Calculated properties

crystal & system & theory & remark & smallest Ti-Al spacing around the Ti solute [Å] & q_Bader of the Ti solute [e] & Voronoi volume VV of solute Ti [Å^3] \\
\hline
Ti at the [001] Σ13 (510) symmetric tilt grain boundary in fcc Al & most stable solute configuration, Γ = 1/1.22 atoms/nm² & r²SCAN & may depend on the cell's size & 2.73 & 0.91 & 15.6 \\